formula; case; theory; remark; initial-state Zn 1s core-level binding energy shift relative to the Zn average in the defect-free film [eV]; initial-state Zn 1s core-level binding energy shift relative to the same atom in the defect-free structure [eV]
amorphous ternary oxide containing indium and zinc in a mole ratio of 1 to 3; "Zn atom (bonded to 4 O; 2.95 Å from the defect) at an O vacancy (charge +2; the missing O was bonded to 1 In and 4 Zn; nearest metals Zn at 2.0 Å, Zn at 2.1 Å, Zn at 2.3 Å, In at 2.4 Å and Zn at 3.0 Å)"; r2SCAN; "not checked against measurements; a learned potential made the glass; includes a lasting rearrangement of the glass; without the cell's charged background, about 0.2 eV higher per unit of positive charge; with the core hole its sign may differ"; 0.21; -0.12